Formula	Space group	Case	Theory	Result
TiNb<sub>2</sub>C<sub>3</sub>	C2/m, no. 12	nitrogen-on-carbon substitution (site 1 of 2), 1 in 18	DFT-r2SCAN	DOS within ~0.4 eV of E<sub>F</sub> 0.315 states/eV per atom
antiperovskite CuCo<sub>3</sub>N	-	carbon-on-nitrogen substitution, 1 in 8	DFT-r2SCAN	DOS within ~0.4 eV of E<sub>F</sub> 0.515 states/eV per atom; spin polarisation in the vicinity of the Fermi level -61.81 %; net spin magnetic moment per cell 39.76 μB; max. atomic spin moment m<sub>s</sub> 1.659 μB
ordered Fe<sub>3</sub>Sn<sub>0.5</sub>Si<sub>0.5</sub>	P4/mmm, no. 123	-	OFR2	DOS within ~0.4 eV of E<sub>F</sub> 0.798 states/eV per atom; spin polarisation in the vicinity of the Fermi level -24.15 %; max. atomic spin moment m<sub>s</sub> 2.632 μB
RhWV<sub>2</sub>	P4/mmm, no. 123	ruthenium-on-rhodium substitution, 1 in 8	vdW-DF	DOS within ~0.4 eV of E<sub>F</sub> 1.071 states/eV per atom
β-molybdenum digermanide	-	-	DFT-HSE06	DOS within ~0.4 eV of E<sub>F</sub> 0.108 states/eV per atom
Sc<sub>6</sub>P<sub>3</sub>As<sub>2</sub>Sb	C2/m, no. 12	neutral phosphorus vacancy defect (site 2 of 2), 36-atom cell	DFT-r2SCAN	DOS within ~0.4 eV of E<sub>F</sub> 0.220 states/eV per atom
BiAu<sub>3</sub>Mg<sub>4</sub>	R-3m, no. 166	platinum-on-gold substitution (8-fold site), 16.7% Pt	DFT-PBEsol	DOS within ~0.4 eV of E<sub>F</sub> 0.294 states/eV per atom
GaHf<sub>2</sub>N	R-3m, no. 166	lead-on-hafnium substitution, 1 in 14	r2SCAN+rVV10+SOC	DOS within ~0.4 eV of E<sub>F</sub> 0.339 states/eV per atom